First-principles data

| formula | system | functional | remark | change in vacuum level on surface modification, aligned to the potential in the slab interior [eV] |
|---|---|---|---|---|
| clean p(2×2)-reconstructed Si(100) surface with asymmetric (buckled) dimers after uptake of 8.5 F atoms/nm² | in-plane supercell area: 1.18 nm2 | rev-vdW-DF2//r2SCAN+rVV10 | a rebuilt layer, which a real surface needn't reach; r2SCAN+rVV10 missed its lab check on level shifts | 1.25 |
| (0001)-oriented α-Al2O3 with 7.3 HCl/nm² adsorbed on a previously adsorbate-free surface | in-plane supercell area: 1.37 nm2 | RPBE//r2SCAN+rVV10 | a rebuilt layer, which a real surface needn't reach | 2.49 |
| initially bare bixbyite Y2O3(111), after adsorbing 6.2 HCl per nm² | 1.94 nm² cell | r2SCAN+rVV10 | a rebuilt layer, which a real surface needn't reach | 1.00 |
| m-HfO2(001) with 7.6 bridging OH nm⁻², after Br substitution of 5.7 OH nm⁻² | in-plane supercell area: 1.05 nm2 | HSE06//r2SCAN+rVV10 | - | 1.49 |
| initially clean w-ZnO(10-10) with 6.0 × 10¹⁴ adsorbed H atoms/cm² | in-plane supercell area: 1.34 nm2 | rev-vdW-DF2//r2SCAN+rVV10 | - | -0.40 |
| fluorinated rutile SnO2(110), with 4.7 terminal F and 4.7 bridging F per nm², after adsorbing 6.2 HF per nm² | 1.29 nm² cell | r2SCAN+rVV10 | a rebuilt layer, which a real surface needn't reach; sensitive to the slab's thickness | -1.33 |
| siloxane-bridged α-quartz SiO2(0001) with 1.4 HF/nm² adsorbed on the bare surface | in-plane supercell area: 1.44 nm2 | rev-vdW-DF2//r2SCAN+rVV10 | a rebuilt layer, which a real surface needn't reach | -0.04 |
| GaN(0001) with 75% of the surface Ga atoms terminated by OH and 25% by H2O, after adsorption of 1.9 HF/nm² | in-plane supercell area: 1.05 nm2 | HSE06//r2SCAN+rVV10 | the polar slab has an unscreened field; the starting surface has a lower form | 0.49 |
| initially clean bixbyite In2O3(111) after adsorption of 10.1 HCl/nm² | in-plane supercell area: 1.78 nm2 | r2SCAN+rVV10 | a rebuilt layer, which a real surface needn't reach | 2.06 |
| originally bare rutile-type TiO2(110) slab with 5.2 O nm⁻² removed and 2 Cl added in place of each | in-plane supercell area: 1.15 nm2 | RPBE//r2SCAN+rVV10 | a rebuilt layer, which a real surface needn't reach; sensitive to the slab's thickness | 1.17 |
| 4H-SiC(0001), with one H on each top Si atom, after adsorbing 2.0 HCl per nm² | in-plane supercell area: 0.98 nm2 | r2SCAN+rVV10 | a rebuilt layer, which a real surface needn't reach; on the hexagonally stacked one of this polytype's two terraces; this method missed its lab check on level shifts | 0.19 |
| fluorinated monoclinic ZrO2(-111) (restructured, F-bearing) after a surface uptake of 1.5 HF nm⁻² | in-plane supercell area: 1.33 nm2 | r2SCAN+rVV10 | - | -0.05 |
| hydroxylated β-Ga2O3(010) (initially 5.8 terminal and 5.8 bridging OH/nm²) with 5.8 OH/nm² replaced by Cl | in-plane supercell area: 1.37 nm2 | RPBE//r2SCAN+rVV10 | - | 1.34 |
| initially clean MgO(100) with 17.0 adsorbed HF molecules per nm² | in-plane supercell area: 1.41 nm2 | rev-vdW-DF2//r2SCAN+rVV10 | a rebuilt layer, which a real surface needn't reach | 2.15 |
| O/diamond(100), coverage 1.0 O nm⁻², adsorbed on the clean 2×1 reconstruction with symmetric dimers | in-plane supercell area: 1.01 nm2 | HSE06//r2SCAN+rVV10 | r2SCAN+rVV10 missed its lab check on level shifts; r2SCAN+rVV10's magnetism here may be an artefact | 0.13 |
| bare GaAs(110) following chlorine adsorption, 5.9 × 10¹⁴ cm⁻² Cl added | in-plane supercell area: 1.35 nm2 | RPBE//r2SCAN+rVV10 | a rebuilt layer, which a real surface needn't reach; r2SCAN+rVV10 missed its lab check on level shifts | 1.36 |
| (100)-(2×1) Si0.5Ge0.5 with a single H on each dimer atom, having adsorbed 4.9 HCl per nm² | in-plane supercell area: 1.23 nm2 | r2SCAN+rVV10 | a rebuilt layer, which a real surface needn't reach; one random arrangement of the alloy; this method missed its lab check on level shifts | 0.58 |
| surface of amorphous InGaZnO4, initially clean, with HBr adsorbed at an areal density of 6.0 nm⁻² | in-plane supercell area: 1.16 nm2 | rev-vdW-DF2//r2SCAN+rVV10 | a rebuilt layer, which a real surface needn't reach; one patch of a glass that a learned potential made | 0.55 |
| β-Si3N4(10-10) after 0.8 exchange reactions per nm² on the bare surface, each replacing 2 N with 3 O | in-plane supercell area: 1.32 nm2 | HSE06//r2SCAN+rVV10 | a rebuilt layer, which a real surface needn't reach | -0.47 |
| initially bare Ge(100), with buckled dimers (p(2×2)), after adsorbing 4.7 H per nm² | 1.28 nm² cell | RPBE//r2SCAN+rVV10 | r2SCAN+rVV10 missed its lab check on level shifts | -0.04 |